Simulation summary

(100)-oriented GeSi<sub>3</sub> surface [P-4m2], 5.8 Å layer with hydrogen surface passivation by DFT-HSE06 -> slab thickness between the outermost non-H nuclei 3.875 Å, d<sub>min</sub> (non-H atoms only) 2.346 Å
(10-10)-oriented GeSn surface [P6<sub>3</sub>mc], 7.5 Å layer with hydrogen surface passivation by DFT-r2SCAN -> slab thickness between the outermost non-H nuclei 4.906 Å, d<sub>min</sub> (non-H atoms only) 2.632 Å
SiSn [I213], (001) surface, 14.3 Å film, hydrogen-capped by DFT-r2SCAN -> slab thickness between the outermost non-H nuclei 12.60 Å, d<sub>min</sub> (non-H atoms only) 2.392 Å
(001)-oriented GeSi<sub>2</sub> surface [Pmna], 11.0 Å layer with hydrogen surface passivation by DFT-HSE06 -> slab thickness between the outermost non-H nuclei 9.640 Å, d<sub>min</sub> (non-H atoms only) 2.338 Å
(001)-oriented GeSi<sub>5</sub> surface [P2/c], 4.1 Å layer with hydrogen surface passivation by DFT-PBEsol -> slab thickness between the outermost non-H nuclei 2.575 Å, d<sub>min</sub> (non-H atoms only) 2.333 Å